Simulation summary

rev-vdW-DF2//r²SCAN+rVV10 predicts that an inhibitor layer of butyl(dimethylamino)dimethylsilane (bound by SiMe2(nBu)(NMe2) + H* → SiC6H15* + C2H7N) on OH-terminated amorphous SiO₂ (4.1 OH nm⁻²) (cell footprint 1.45 nm²) (remark: r2SCAN+rVV10 missed its lab check on layers' densities and losses; one patch of a glass that a learned potential made; the slab has a lower form) has an areal density at saturation (limit: no sites left, or further molecules bound more than 0.6 eV less strongly than the first) of 2.1 molecules per nm².